Simulation summary

compound & system & method & remark & Gibbs energy of the product complex relative to the separated reactants (25 °C) [kJ/mol] \\
\hline
the aqueous cleavage of the Zr-O bond of Zr(OH)F2-OZr(OH)3 (a cluster model of ZrO2) by HF & 3 further explicit waters, etchant at 1 mol/L, a path on which the metal first binds the new group & PBE0-D3(BJ)/SMD//B3LYP-D4 & this method missed its lab check; includes the metal's uptake of water; the metal may hold too few waters; forms with a further bridge, which can be much lower, were left out & -81.1 \\
Si–O bond cleavage in Si(OSiH3)2F-OSiH3 (a cluster model of SiO2) by H3PO4 together with H3O⁺ in aqueous solution & associative route in 1 M pre-associated etchant with 3 extra explicit solvent waters & r²SCAN-D4/SMD//B3LYP-D4 & this method missed its lab check & 43.3 \\